According to r2SCAN+rVV10, a free-standing HfO₂ slab (parent phase: polar orthorhombic Pca21, orientation: (001), cation layers: 6) (polar axis c, 1×2 cell, with 2 × (OH⁻ added on the positive face and H⁺ added on the negative face), doped with 1 Nb for Hf and 1 N for O per 52 Å² cell, dopants in the outermost cation layer at the polarization's negative face) (remark: not checked against measurements) has a solution energy (taking up monoclinic NbON and giving off monoclinic HfO2) of -0.584 eV per Nb.